Simulation summary

1. SnGaHf4N2 (11-20) in P-6m2, 4.8-Å-thick slab: PBEsol E_vac − EF 3.47 eV
2. Hf2AlN MAX phase in P63/mmc: HSEsol calculated band gap 0.00 eV